YHgO₆I (space group P312) by PBEsol (remark: without LO-TO splitting) -> highest zone-center phonon frequency 695 cm⁻¹
ordered Sr₀.₅Ca₀.₅Al₂O₄ (space group Pm) by MS1 -> energy of mixing from CaAl2O4 and SrAl2O4 in the P21/m structure 7.376 meV/atom
Cu₂PS₄ (space group I4̄2m), +2.4% biaxial strain in the (001) plane by PBEsol -> density of states within about 0.2 eV of the Fermi level 0.899 states/eV per atom, energy relative to the unstrained cell 1.480 meV/atom, mean in-plane stress, positive in tension 0.460 GPa
ordered Mg₀.₅Cd₀.₅GeAs₂ (space group I4̄), at 1 GPa by PET-OMat-S (machine-learned potential) -> lowest optical phonon at the zone centre (negative if imaginary) 49.03 cm⁻¹
Ga4AlAs3Sb2 (space group R3m) by LDA -> formation energy -0.23 eV per atom
BeHF (space group I2₁2₁2₁) by r²SCANh -> calculated smallest direct gap 7.728 eV
PbCdSn2Se4 (space group C2/m) by PBEsol -> lattice constant a 13.77 Å, lattice constant b 4.196 Å, lattice constant c 7.289 Å, density 6.988 g/cm³, mean distance to the nearest neighbour 2.893 Å, β of the conventional cell 100.0 °
Zr₃Cd₃Cu₂ (space group P6̄2m) by BLYP -> density of states within about 0.2 eV of the Fermi level 0.872 states/eV per atom
AgInCl₄ (space group I4̄) by HSE06 (remark: doubtful: it relaxed to a cell whose proportions differ from the given one's by over 8%; without LO-TO splitting) -> highest zone-center phonon frequency 317 cm⁻¹
ordered Ga₀.₇₅Al₀.₂₅As₀.₅Sb₀.₅ (space group P3m1), -3% biaxial strain in the (11-20) plane by r2SCAN -> energy relative to the unstrained cell 19.63 meV/atom, mean in-plane stress, positive in tension -4.166 GPa
V2CO (space group P4/mmm) by PBEsol (remark: not the ground state) -> bulk modulus 282 GPa
AgCuV₂O₄ (space group P6̄m2) by optB88-vdW -> density of states within about 0.2 eV of the Fermi level 0.544 states/eV per atom, spin polarisation near the Fermi level 2.33 %, largest spin moment on one atom 0.502 μB
CsGaBr₃ (space group C2/m) by PBEsol -> hole mass (harmonic mean over directions) 2.223 m_e, shear modulus (Hill average) 2.90 GPa, Young's modulus (Hill average) 7.67 GPa, Poisson's ratio (Hill average) 0.320, longitudinal speed of sound in a polycrystal 1.692 km/s
Sc₃PTe₂ (space group I4/mmm) by PBEsol -> density of states within about 0.2 eV of the Fermi level 0.433 states/eV per atom, shear modulus (Hill average) 41.97 GPa, Young's modulus (Hill average) 105.2 GPa, elastic constant C11 135.6 GPa, elastic constant C12 63.35 GPa, elastic constant C13 39.72 GPa
CsSeO4 (space group P-1) by PBEsol (remark: without LO-TO splitting) -> highest zone-center phonon frequency 927 cm⁻¹
CuSbF₆ (space group R3̄) by TASK -> net magnetic moment 0.01 μB per atom